Computed values

| compound | space group | functional | result |
|---|---|---|---|
| monoclinic BaMgB2O5 | C2 | DFT-HSE06 | calculated electronic band gap 6.28 eV |
| LiCaAlF6 | P-31c | DFT-r2SCAN | enthalpy of formation -3.87 eV atom⁻¹ |